Relaxed structures from a DFT study of interstitial In near the interface of amorphous Al2O3 on amorphous InGa3Zn2O8

They can include metastable forms and reference structures, such as a clean host or a free molecule. Learned potentials proposed many of the starting structures, and made any amorphous part.

A periodic cell (Al52Ga30In11O158Zn20, charge +3), relaxed in r2SCAN:
271
Lattice="11 0 0 0 11 0 0 0 25.3497" pbc="T T T"
O 7.83 9.384 0.229
Ga 8.318 3.89 0.263
O 0.274 9.929 0.294
In 2.512 3.916 0.431
Zn 7.371 0.292 0.566
Zn 3.612 0.687 0.668
O 5.591 7.221 0.725
Ga 5.533 5.256 0.944
Ga 9.567 9.123 0.921
Ga 3.433 7.36 0.997
O 8.941 5.466 1.107
O 5.817 3.21 1.206
O 3.678 5.484 1.17
In 10.971 6.21 1.211
O 1.511 7.743 1.2
O 8.997 2.821 1.625
O 3.007 2.3 1.671
Zn 10.939 2.899 1.694
O 3.292 10.13 1.743
O 0.388 1.018 1.78
Zn 1.444 9.711 1.899
O 6.258 0.355 2.175
O 8.992 10.541 2.15
O 0.79 4.501 2.319
O 9.862 7.793 2.313
Ga 6.041 2.097 2.609
Zn 8.297 6.405 2.712
O 6.005 5.516 2.79
O 3.931 7.84 2.792
Ga 10.291 0.392 3.133
O 7.267 7.991 3.124
Zn 8.697 3.65 3.281
Ga 5.625 7.29 3.318
Ga 2.808 1.99 3.438
In 7.302 10.016 3.426
Ga 3.866 9.89 3.452
O 0.379 9.841 3.609
Zn 4.747 4.563 3.845
O 4.636 2.538 3.853
O 0.95 6.733 3.933
Ga 10.703 8.085 3.935
O 7.253 2.449 3.98
Ga 1.272 4.83 4.065
O 2.868 0.346 4.175
O 9.996 1.85 4.293
O 8.759 5.243 4.261
Zn 2.798 7.155 4.302
O 5.432 9.807 4.407
O 1.756 2.957 4.563
O 3.126 5.223 4.713
O 8.617 10.679 4.955
O 2.962 8.905 5.087
Zn 1.592 10.309 5.126
Ga 8.312 1.518 5.23
O 5.202 7.24 5.176
Ga 5.509 2.45 5.526
O 5.893 4.269 5.598
O 10.075 8.025 5.646
Zn 10.72 2.917 5.816
O 0.547 4.7 5.829
Ga 4.651 8.866 5.945
In 7.823 4.979 6.112
O 6.668 1.185 6.187
Zn 4.818 5.839 6.364
O 8.762 2.889 6.517
In 2.471 3.847 6.487
Zn 10.75 6.333 6.503
O 4.073 2.435 6.737
In 9.152 9.58 6.674
O 0.567 10.294 6.734
O 4.594 10.377 7.062
O 7.143 9.127 7.238
O 0.96 2.471 7.426
O 9.182 5.77 7.423
Ga 6.376 10.79 7.39
O 1.22 7.036 7.594
Zn 1.553 0.625 7.689
O 6.327 5.932 7.65
O 3.662 5.09 7.783
Ga 0.831 8.767 7.822
O 4.262 7.971 7.855
O 8.806 0.261 8.052
Ga 4.446 1.827 8.42
In 8.008 2.214 8.479
Zn 2.855 6.753 8.572
O 10.093 8.927 8.578
O 6.119 1.098 8.745
In 6.277 7.772 8.701
Ga 3.905 9.697 8.732
O 3.129 0.669 8.863
Ga 5.357 4.728 8.854
O 2.066 9.412 8.973
Zn 8.619 5.132 9.078
Ga 0.319 2.74 9.159
O 7.051 3.936 9.193
O 9.627 3.303 9.559
O 0.217 0.884 9.698
O 4.463 3.198 9.654
O 5.549 9.581 9.695
Ga 9.58 10.914 9.733
O 1.605 3.859 9.875
O 7.924 7.025 9.899
Ga 9.536 7.922 10.011
O 5.186 6.056 10.163
Zn 1.888 0.013 10.31
Zn 6.326 0.183 10.572
O 8.232 1.029 10.551
O 10.424 6.498 10.748
O 2.489 6.957 10.727
Ga 3.089 3.198 10.832
O 9.681 9.522 11.051
Zn 6.884 5.872 11.217
In 1.143 5.377 11.253
O 3.028 9.829 11.311
O 2.418 1.645 11.538
In 9.206 2.571 11.663
Ga 4.183 6.486 11.724
O 5.326 1.012 12.031
O 3.3 4.659 12.038
Ga 2.192 8.423 12.031
O 10.75 3.928 12.154
O 8.06 4.604 12.155
O 5.905 7.01 12.415
Zn 3.724 0.129 12.546
In 9.515 6.022 12.589
O 10.318 1.083 12.817
Ga 1.131 1.375 12.887
Ga 9.861 9.274 12.896
O 8.594 7.847 13.031
O 3.386 7.511 13.116
O 0.601 8.416 13.06
Ga 6.162 1.861 13.38
O 0.512 5.833 13.41
O 8.019 2.183 13.563
O 5.931 3.689 13.598
Ga 6.733 8.207 13.554
O 2.033 10.931 13.559
Zn 4.062 4.177 13.75
O 6.637 10.013 13.767
O 1.384 2.8 13.945
Al 7.727 4.075 13.887
Al 0.193 4.111 13.967
Al 0.741 7.247 14.467
O 9.72 10.097 14.507
Ga 9.427 0.989 14.617
O 9.49 4.116 14.556
O 7.501 5.665 14.765
Al 3.788 7.559 14.931
O 4.207 5.73 15.016
O 5.521 1.368 15.083
O 5.785 7.634 15.123
O 3.483 9.337 15.191
Al 2.111 10.464 15.252
Al 6.484 10.835 15.307
O 2.127 6.872 15.392
O 10.287 7.318 15.418
O 3.316 3.451 15.494
Al 5.881 5.824 15.635
O 0.881 4.352 15.732
O 10.553 2.004 15.798
Al 1.532 2.568 15.784
O 8.052 0.437 15.897
Al 2.58 5.167 15.877
Al 8.691 6.565 15.896
O 2.316 1.016 16.025
Al 9.95 9.055 16.05
O 0.732 9.619 16.029
O 8.257 8.314 16.123
Al 4.814 2.704 16.163
Al 9.777 3.576 16.401
O 5.856 4.149 16.444
O 5.789 9.833 16.548
Al 6.614 8.258 16.8
O 8.111 2.879 16.941
O 9.019 5.174 16.948
Al 4.148 9.384 16.891
O 6.81 6.394 17.15
O 4.134 7.646 17.058
Al 7.342 4.42 17.405
Al 7.987 1.218 17.506
O 2.655 5.3 17.616
O 2.898 10.261 17.604
O 4.384 1.972 17.662
O 1.61 2.636 17.736
Al 1.183 9.654 17.791
Al 2.74 1.088 17.922
O 10.25 9.17 18.07
O 10.381 3.497 18.174
Al 2.915 6.98 18.162
O 1.471 7.989 18.251
O 6.592 0.616 18.365
O 9.447 0.863 18.433
Al 1.304 4.362 18.409
Al 10.993 1.848 18.541
O 6.91 8.525 18.525
O 0.958 0.266 18.56
O 0.216 5.751 18.565
Al 9.558 5.08 18.946
Al 7.332 6.837 18.995
O 9.085 6.888 19.045
Al 10.84 7.449 18.972
O 7.585 4.8 19.106
Al 5.214 1.562 19.228
Al 9.546 10.318 19.337
O 4.697 9.367 19.517
Al 6.428 10.007 19.524
O 3.422 0.985 19.663
O 3.519 6.797 19.78
O 1.974 4.275 20.106
O 6.012 6.43 20.107
O 0.553 1.95 20.236
O 6.06 2.88 20.172
O 8.071 10.215 20.227
Al 1.083 0.197 20.469
O 5.695 0.433 20.623
Al 6.199 4.675 20.56
Al 4.939 7.855 20.555
O 2.172 9.773 20.579
O 9.884 4.753 20.665
O 0.253 7.506 20.694
Al 3.859 10.509 20.656
O 10.544 10.352 20.754
Al 3.028 5.521 20.873
Al 1.393 3.045 21.27
O 6.341 8.754 21.336
O 4.449 4.606 21.411
Al 1.798 8.196 21.538
Al 6.675 1.726 21.55
Al 0.133 5.845 21.576
O 8.354 2.397 21.94
O 3.683 8.232 21.855
Al 7.7 9.669 21.883
O 7.268 4.907 22.034
O 1.882 6.291 21.964
Al 8.945 4.244 22.102
O 1.075 0.465 22.262
O 2.762 2.472 22.279
O 0.488 4.007 22.399
O 3.961 10.944 22.488
Al 10.697 10.239 22.589
Al 4.214 3.394 22.681
O 9.169 9.102 22.72
O 7.105 0.164 22.771
O 9.844 6.002 22.82
O 5.701 2.465 22.863
O 0.891 8.883 23.037
Al 2.547 0.842 23.051
Al 6.64 5.79 23.438
O 5.07 6.422 23.416
Al 9.315 7.502 23.54
Al 4.258 7.93 23.466
Al 5.441 10.829 23.488
Al 8.747 1.733 23.552
O 10.062 0.571 23.905
O 9.328 3.613 23.927
O 7.635 7.152 24.003
Al 0.097 3.99 24.077
O 5.475 9.147 24.061
O 4.108 3.496 24.446
O 2.95 8.055 24.639
O 2.162 0.566 24.71
Al 5.758 2.611 24.764
O 6.694 4.618 24.825
Al 1.122 8.434 24.781
O 5.228 0.845 24.929
O 7.577 1.98 24.877
O 0.967 5.201 24.988
O 10.329 7.742 24.982
Al 6.629 8.212 25.041
O 0.594 2.635 25.105
Al 0.462 0.78 25.254

A periodic cell (Al52Ga30In11O158Zn20, charge +1), relaxed in r2SCAN:
271
Lattice="11 0 0 0 11 0 0 0 25.3497" pbc="T T T"
O 7.866 9.358 0.196
Ga 8.317 3.899 0.287
O 0.28 9.9 0.276
In 2.509 3.891 0.433
Zn 7.557 0.296 0.638
Zn 3.611 0.659 0.688
O 5.582 7.179 0.658
Ga 5.532 5.226 0.932
Ga 9.584 9.073 0.917
Ga 3.424 7.332 1.004
O 8.953 5.46 1.123
O 5.838 3.187 1.189
O 3.678 5.458 1.153
O 1.508 7.723 1.194
In 10.992 6.179 1.252
O 8.986 2.809 1.626
O 3.023 2.281 1.657
Zn 10.929 2.849 1.726
O 3.308 10.063 1.692
O 0.382 0.974 1.771
Zn 1.452 9.706 1.89
O 6.286 0.331 2.13
O 8.996 10.541 2.094
O 0.811 4.446 2.301
O 9.867 7.77 2.31
Ga 6.062 2.067 2.593
O 6.031 5.502 2.755
Zn 8.311 6.368 2.776
O 3.948 7.804 2.76
O 7.268 7.987 3.034
Ga 10.286 0.344 3.151
Zn 8.71 3.625 3.317
Ga 5.64 7.273 3.299
Ga 2.853 1.995 3.434
Ga 3.873 9.836 3.414
In 7.305 10 3.42
O 0.39 9.809 3.577
O 4.675 2.52 3.836
O 0.998 6.701 3.821
O 7.282 2.397 3.948
Zn 4.81 4.55 3.863
Ga 10.747 8.041 3.921
Ga 1.304 4.804 4.049
O 2.887 0.322 4.084
O 10.023 1.857 4.236
O 8.73 5.208 4.31
Zn 2.833 7.12 4.326
O 5.445 9.773 4.36
O 1.778 2.932 4.544
O 3.148 5.188 4.653
O 8.706 10.658 4.867
O 2.982 8.906 5.01
O 5.178 7.216 5.116
Zn 1.631 10.335 5.088
Ga 8.354 1.489 5.213
Ga 5.549 2.431 5.525
O 5.941 4.246 5.574
O 10.055 7.933 5.58
Zn 10.748 2.896 5.804
O 0.558 4.689 5.788
Ga 4.663 8.859 5.933
O 6.71 1.142 6.137
In 7.84 4.942 6.241
Zn 4.842 5.83 6.339
O 8.822 2.829 6.489
In 2.489 3.824 6.479
Zn 10.781 6.299 6.573
In 9.147 9.503 6.617
O 0.58 10.252 6.638
O 4.104 2.408 6.7
O 4.577 10.446 6.972
O 7.096 9.124 7.101
O 0.996 2.441 7.357
O 1.417 7.002 7.411
Ga 6.361 10.78 7.37
O 9.227 5.737 7.5
O 6.349 6.019 7.583
Zn 1.533 0.554 7.696
O 3.706 5.037 7.703
O 4.258 8.039 7.705
Ga 0.915 8.699 7.693
O 8.845 0.168 7.995
O 10.155 8.698 8.336
Ga 4.489 1.874 8.408
In 8.048 2.128 8.463
Zn 2.99 6.713 8.596
Ga 3.893 9.765 8.64
O 6.144 1.093 8.718
In 6.231 7.812 8.662
O 7.129 3.95 8.832
O 3.162 0.724 8.855
Ga 5.456 4.805 8.86
O 2.07 9.471 8.852
Ga 0.338 2.665 9.1
Zn 8.838 4.961 9.19
O 0.293 0.797 9.484
O 9.647 3.126 9.541
O 5.509 9.625 9.606
O 4.547 3.246 9.651
Ga 9.641 10.869 9.675
O 1.616 3.769 9.831
Ga 9.601 7.809 9.831
O 4.857 6.289 9.86
O 7.812 7.439 9.98
O 10.259 6.112 10.249
Zn 1.9 0.025 10.297
O 8.249 0.874 10.502
Zn 6.336 0.144 10.584
O 2.311 6.914 10.636
Ga 3.126 3.159 10.782
O 9.964 9.406 10.807
In 1.056 5.31 11.141
O 2.997 9.827 11.264
O 2.489 1.626 11.543
Ga 4.219 6.265 11.61
In 9.091 2.348 11.811
O 7.892 4.077 11.919
Zn 7.346 7.35 11.872
Ga 2.193 8.353 11.88
O 3.249 4.602 11.983
O 5.448 0.8 12.158
O 10.651 3.82 12.162
In 9.31 5.652 12.249
O 10.513 0.665 12.327
O 5.926 6.094 12.377
Zn 3.772 0.052 12.544
Ga 9.97 9.737 12.669
Ga 1.161 1.29 12.838
O 8.097 8.883 12.793
O 3.575 7.545 12.876
O 0.606 8.483 12.93
Al 6.734 4.679 13.095
O 0.757 5.743 13.237
O 5.657 3.357 13.438
O 2.107 10.933 13.603
Ga 6.27 1.504 13.688
O 8.165 1.741 13.653
Zn 3.894 4.006 13.734
O 1.273 2.71 13.949
Al 0.236 4.152 13.907
Al 0.678 7.214 14.205
Ga 7.134 9.04 14.331
O 9.749 10.212 14.472
O 6.411 10.669 14.476
O 9.643 4.405 14.659
O 7.264 5.535 14.672
Al 3.784 7.581 14.682
Ga 9.247 0.965 14.933
O 4.19 5.78 14.942
O 10.167 7.32 15.147
O 5.78 7.799 15.09
Al 8.947 5.953 15.248
O 2.08 6.944 15.205
O 3.439 9.291 15.18
Al 2.081 10.449 15.284
O 5.526 1.682 15.469
O 3.223 3.521 15.524
O 0.895 4.378 15.732
Al 5.806 5.986 15.696
Al 1.487 2.587 15.795
Al 2.533 5.275 15.824
O 10.505 2.057 15.86
O 8.129 8.635 15.934
Al 9.909 9.025 15.853
O 2.238 1.016 16.069
O 0.657 9.604 16.052
Al 6.345 0.286 16.204
O 8.158 0.418 16.323
Al 4.704 2.942 16.356
Al 9.794 3.664 16.404
O 5.726 4.351 16.612
O 8.129 3.027 16.929
O 8.999 5.299 16.903
Al 6.66 8.306 16.906
Al 4.05 9.263 16.868
O 5.676 9.811 16.872
O 4.109 7.562 17.131
O 6.758 6.502 17.201
Al 7.33 4.575 17.335
O 2.591 5.332 17.586
O 2.84 10.223 17.583
Al 8.078 1.486 17.717
O 4.166 2.162 17.807
O 1.533 2.648 17.769
Al 1.101 9.637 17.808
Al 2.66 1.075 17.935
O 6.449 0.989 18.051
O 10.351 3.554 18.2
Al 2.88 6.966 18.21
O 10.239 9.171 18.209
O 1.447 7.987 18.293
Al 1.269 4.391 18.394
O 0.919 0.272 18.581
Al 10.995 1.905 18.601
O 0.195 5.78 18.607
O 7.01 8.534 18.624
O 9.426 0.997 18.697
Al 9.541 5.107 18.977
Al 7.333 6.811 19.013
Al 10.8 7.479 19.026
O 7.578 4.818 19.084
Al 5.146 1.599 19.212
O 9.072 6.879 19.182
Al 9.524 10.344 19.401
O 4.662 9.25 19.619
O 3.374 0.902 19.693
O 3.478 6.751 19.834
Al 6.386 9.777 19.766
O 1.947 4.261 20.107
O 6.002 6.412 20.137
O 6.061 2.861 20.196
O 0.564 1.939 20.286
O 8.045 10.244 20.286
Al 1.072 0.182 20.487
O 5.751 0.404 20.486
Al 6.201 4.652 20.549
Al 4.879 7.752 20.632
O 2.12 9.717 20.595
O 9.885 4.709 20.685
Al 3.791 10.43 20.651
O 0.242 7.479 20.75
O 10.523 10.365 20.82
Al 2.998 5.47 20.903
Al 1.408 3.034 21.292
O 4.439 4.569 21.403
O 6.362 8.73 21.363
Al 6.681 1.681 21.534
Al 0.124 5.809 21.589
Al 1.776 8.154 21.573
O 8.357 2.366 21.95
O 3.652 8.213 21.906
Al 7.732 9.656 21.948
O 7.271 4.878 22.028
O 1.871 6.247 22.004
Al 8.941 4.214 22.109
O 1.106 0.436 22.285
O 2.779 2.457 22.29
O 0.495 3.981 22.423
O 3.987 10.926 22.452
Al 10.719 10.228 22.625
Al 4.235 3.374 22.686
O 7.064 0.134 22.757
O 9.835 5.962 22.837
O 9.189 9.081 22.761
O 5.711 2.433 22.853
Al 2.579 0.825 23.056
O 0.895 8.859 23.062
O 5.085 6.404 23.326
Al 6.651 5.771 23.427
Al 4.263 7.897 23.5
Al 5.431 10.808 23.508
Al 8.774 1.748 23.57
Al 9.327 7.467 23.556
O 10.069 0.562 23.914
O 9.328 3.59 23.939
O 7.636 7.138 23.987
Al 0.097 3.976 24.097
O 5.479 9.124 24.066
O 4.128 3.5 24.444
O 2.949 8.013 24.645
O 2.171 0.549 24.709
Al 5.761 2.568 24.763
O 6.711 4.607 24.813
Al 1.124 8.396 24.795
O 5.168 0.845 24.902
O 7.579 1.933 24.874
O 0.968 5.189 24.995
O 10.341 7.697 24.989
Al 6.647 8.199 25.046
O 0.596 2.616 25.112
Al 0.475 0.759 25.261

A periodic cell (Al52Ga30In11O158Zn20, charge +2, net moment 1 μB), relaxed in r2SCAN:
271
Lattice="11 0 0 0 11 0 0 0 25.3497" pbc="T T T"
O 7.864 9.358 0.197
Ga 8.314 3.892 0.285
O 0.277 9.896 0.278
In 2.512 3.89 0.432
Zn 7.547 0.293 0.633
Zn 3.606 0.66 0.68
O 5.58 7.179 0.657
Ga 5.534 5.226 0.93
Ga 9.582 9.073 0.919
Ga 3.423 7.328 1.004
O 8.949 5.455 1.123
O 5.841 3.187 1.188
O 3.68 5.455 1.163
In 10.987 6.177 1.246
O 1.507 7.719 1.197
O 8.983 2.808 1.63
O 3.02 2.28 1.658
Zn 10.929 2.852 1.718
O 3.299 10.075 1.702
O 0.383 0.975 1.77
Zn 1.447 9.696 1.892
O 6.283 0.331 2.132
O 8.992 10.538 2.1
O 0.802 4.45 2.307
O 9.866 7.767 2.314
Ga 6.059 2.067 2.59
O 6.036 5.503 2.755
Zn 8.307 6.374 2.764
O 3.95 7.811 2.761
O 7.267 7.99 3.045
Ga 10.288 0.347 3.141
Zn 8.699 3.638 3.309
Ga 5.64 7.273 3.297
Ga 2.845 1.992 3.433
Ga 3.87 9.85 3.419
In 7.302 10.003 3.421
O 0.381 9.807 3.584
O 4.67 2.524 3.834
Zn 4.802 4.55 3.845
O 0.996 6.704 3.841
Ga 10.739 8.038 3.928
O 7.275 2.401 3.955
Ga 1.3 4.81 4.05
O 2.88 0.327 4.105
O 10.022 1.849 4.243
O 8.744 5.219 4.308
Zn 2.835 7.123 4.311
O 5.439 9.79 4.372
O 1.773 2.934 4.547
O 3.15 5.189 4.656
O 8.688 10.661 4.883
O 2.973 8.904 5.017
O 5.183 7.225 5.12
Zn 1.617 10.327 5.09
Ga 8.358 1.499 5.213
Ga 5.561 2.445 5.512
O 5.955 4.258 5.567
O 10.067 7.935 5.602
Zn 10.761 2.892 5.787
O 0.561 4.692 5.798
Ga 4.651 8.864 5.927
O 6.722 1.17 6.161
In 7.862 4.959 6.227
Zn 4.855 5.82 6.321
O 8.826 2.851 6.493
In 2.496 3.821 6.469
Zn 10.778 6.292 6.577
In 9.167 9.521 6.62
O 4.116 2.414 6.694
O 0.572 10.245 6.655
O 4.591 10.441 6.987
O 7.123 9.13 7.131
O 0.992 2.438 7.359
Ga 6.375 10.786 7.357
O 9.228 5.746 7.539
O 1.381 6.991 7.479
O 6.358 6.004 7.588
Zn 1.536 0.557 7.692
O 3.716 5.037 7.696
O 4.257 8.04 7.705
Ga 0.907 8.7 7.719
O 8.847 0.191 7.999
Ga 4.491 1.867 8.396
In 8.038 2.146 8.45
O 10.146 8.732 8.384
Zn 3 6.711 8.576
In 6.233 7.809 8.636
O 6.143 1.084 8.725
Ga 3.901 9.759 8.651
O 3.161 0.722 8.85
O 7.107 3.942 8.912
Ga 5.439 4.801 8.854
O 2.074 9.471 8.864
Ga 0.317 2.669 9.089
Zn 8.782 4.984 9.214
O 0.282 0.807 9.506
O 9.635 3.15 9.568
O 4.533 3.24 9.645
O 5.51 9.594 9.637
Ga 9.633 10.878 9.674
O 1.599 3.776 9.821
O 4.847 6.288 9.859
Ga 9.576 7.839 9.864
O 7.801 7.386 9.992
Zn 1.902 0.032 10.291
O 10.216 6.159 10.394
O 8.247 0.889 10.512
Zn 6.326 0.153 10.567
O 2.31 6.919 10.65
Ga 3.111 3.155 10.764
O 9.912 9.43 10.849
In 1.075 5.309 11.134
O 3.001 9.837 11.263
O 2.49 1.627 11.532
Ga 4.179 6.26 11.593
In 9.103 2.356 11.795
Zn 7.175 7.388 11.807
Ga 2.206 8.367 11.884
O 7.928 4.169 11.966
O 3.213 4.601 11.983
O 5.452 0.794 12.154
O 10.675 3.79 12.185
In 9.385 5.605 12.33
O 10.524 0.679 12.386
O 5.894 6.083 12.37
Zn 3.776 0.056 12.542
Ga 10.046 9.748 12.701
Ga 1.182 1.319 12.845
O 8.147 8.652 12.85
O 3.583 7.548 12.869
O 0.617 8.509 12.941
Al 6.712 4.697 13.12
O 0.609 5.805 13.21
O 5.657 3.357 13.424
O 8.163 1.772 13.629
O 2.116 10.947 13.599
Ga 6.279 1.49 13.673
Zn 3.877 3.972 13.726
O 1.349 2.755 13.93
Al 0.253 4.159 13.936
Al 0.671 7.257 14.237
Ga 7.162 8.988 14.349
O 9.701 10.183 14.483
O 6.482 10.643 14.451
O 9.644 4.497 14.64
O 7.286 5.591 14.647
Al 3.803 7.58 14.673
Ga 9.247 0.965 14.897
O 4.202 5.772 14.929
O 5.771 7.788 15.094
O 2.095 6.927 15.17
O 10.171 7.347 15.183
O 3.449 9.289 15.165
Al 8.938 6.015 15.324
Al 2.1 10.458 15.279
O 5.528 1.648 15.441
O 3.243 3.52 15.533
O 0.917 4.397 15.706
Al 5.809 5.98 15.696
O 10.504 2.103 15.768
Al 1.514 2.604 15.788
Al 2.563 5.278 15.826
Al 9.897 9.05 15.943
O 8.123 8.586 15.962
O 0.67 9.614 16.024
O 2.243 1.027 16.06
Al 6.372 0.267 16.186
O 8.186 0.416 16.311
Al 4.725 2.918 16.341
Al 9.778 3.666 16.397
O 5.747 4.331 16.574
O 8.124 3.022 16.909
O 8.993 5.29 16.926
Al 6.64 8.287 16.922
Al 4.057 9.263 16.855
O 5.685 9.805 16.856
O 4.108 7.563 17.127
O 6.751 6.48 17.204
Al 7.322 4.561 17.353
O 2.599 5.339 17.584
O 2.845 10.227 17.558
Al 8.085 1.485 17.708
O 4.176 2.157 17.795
O 1.534 2.654 17.756
Al 1.112 9.644 17.782
Al 2.668 1.077 17.93
O 6.455 0.99 18.025
O 10.21 9.178 18.116
O 10.342 3.539 18.183
Al 2.88 6.974 18.216
O 1.436 7.992 18.273
Al 1.286 4.391 18.398
O 0.922 0.269 18.564
Al -0.001 1.905 18.607
O 0.195 5.768 18.586
O 7 8.516 18.629
O 9.433 0.994 18.682
Al 9.543 5.097 18.977
Al 7.335 6.799 19.029
Al 10.806 7.463 19.012
O 7.581 4.811 19.093
Al 5.153 1.592 19.203
O 9.078 6.878 19.17
Al 9.521 10.335 19.376
O 4.66 9.242 19.613
O 3.379 0.896 19.678
O 3.471 6.751 19.837
Al 6.385 9.766 19.768
O 1.949 4.259 20.107
O 5.995 6.401 20.139
O 6.061 2.855 20.188
O 0.573 1.931 20.281
O 8.049 10.232 20.272
Al 1.077 0.17 20.476
O 5.757 0.397 20.471
Al 6.191 4.643 20.563
Al 4.879 7.747 20.637
O 2.126 9.709 20.581
Al 3.794 10.426 20.645
O 9.89 4.705 20.68
O 0.252 7.47 20.731
O 10.531 10.337 20.787
Al 2.999 5.468 20.91
Al 1.407 3.029 21.294
O 4.436 4.561 21.404
O 6.363 8.725 21.358
Al 6.683 1.676 21.532
Al 0.126 5.806 21.592
Al 1.779 8.15 21.569
O 8.359 2.364 21.946
O 3.652 8.213 21.907
Al 7.734 9.653 21.942
O 7.271 4.875 22.028
O 1.87 6.246 22.008
Al 8.942 4.213 22.108
O 1.102 0.423 22.27
O 2.775 2.449 22.289
O 0.494 3.979 22.421
O 3.989 10.925 22.443
Al 10.718 10.218 22.611
O 7.061 0.13 22.746
Al 4.231 3.365 22.687
O 5.71 2.427 22.849
O 9.832 5.962 22.829
O 9.191 9.077 22.751
Al 2.574 0.814 23.049
O 0.893 8.851 23.055
O 5.084 6.404 23.318
Al 6.65 5.77 23.427
Al 4.261 7.895 23.502
Al 5.43 10.806 23.505
Al 8.778 1.747 23.567
Al 9.325 7.465 23.555
O 10.071 0.557 23.904
O 9.33 3.589 23.937
O 7.635 7.139 23.985
Al 0.099 3.97 24.097
O 5.478 9.123 24.063
O 4.128 3.496 24.444
O 2.948 8.012 24.647
O 2.168 0.539 24.701
Al 5.763 2.567 24.761
O 6.709 4.606 24.811
Al 1.122 8.394 24.793
O 5.171 0.842 24.902
O 7.581 1.932 24.871
O 0.969 5.183 24.995
O 10.339 7.695 24.989
Al 6.646 8.199 25.044
O 0.596 2.61 25.11
Al 0.474 0.753 25.256
